- ScHf4TaGe4 (210) (P4/m): DFT-r2SCAN γ_surf 1.87 J/m²
- TlCu2Se2S (010) (Cmc21): DFT-r2SCAN γ_surf 0.36 J/m²
- Ni2FeSbO6 (10-14) (R3): r2SCAN+U (remark: may be polar) γ_surf 1.56 J/m²
- Cu2ZnGeTeS3 (Cm), (20-1) surface: DFT-r2SCAN (remark: may be polar) γ_surf 0.46 J/m²
- BaP8 (110) (P-1): DFT-r2SCAN (remark: may be polar) γ_surf 0.57 J/m²
- BaGaSi5O2N7 (P1), (001) surface: DFT-r2SCAN (remark: may be polar) γ_surf 2.34 J/m²
- Mg7In5 (311) (C2/m): DFT-r2SCAN γ_surf 0.56 J/m²
- HgSbP (011) (I212121): DFT-r2SCAN γ_surf 0.30 J/m²
- MgGa (100) (I41/a): DFT-PBEsol γ_surf 0.69 J/m²
- NbP (I41md), (107) surface: DFT-r2SCAN γ_surf 2.40 J/m²
- Cu2HgSe2S (Cmc21), (110) surface: DFT-r2SCAN γ_surf 0.34 J/m²
- Y3N2 (R-3m), (01-15) surface: DFT-r2SCAN γ_surf 1.05 J/m²
- SrAlSiN3 (P21), (101) surface: DFT-r2SCAN γ_surf 1.57 J/m²
- Hf2Ta2C3 (201) (C2/m): DFT-r2SCAN γ_surf 2.59 J/m²
- AlTi4N3 MAX phase (20-21): DFT-r2SCAN γ_surf 2.36 J/m²
- Si2C6H18S (101) (C2/c): DFT-r2SCAN γ_surf 0.02 J/m²
- Ti2PdCu2 (105) (Immm): DFT-r2SCAN γ_surf 1.88 J/m²
- Fe13Ge2 (114) (C2/m): DFT-r2SCAN γ_surf 2.22 J/m²
- Cu2Al2Se3S (110) (C2): r2SCAN+rVV10 γ_surf 0.63 J/m²
- BaPtIn2 (112) (Cmcm): DFT-r2SCAN γ_surf 0.66 J/m²
- CeNiGa6 (102) (P4/mmm): DFT-r2SCAN γ_surf 0.98 J/m²
- P4O3S6 (101) (P21/m): r2SCAN+D4 γ_surf 0.12 J/m²
- Li2BiTe3 (100) (P-1): DFT-r2SCAN γ_surf 0.18 J/m²
- ScRh3Al2 (0001) (P-3m1): DFT-r2SCAN γ_surf 2.19 J/m²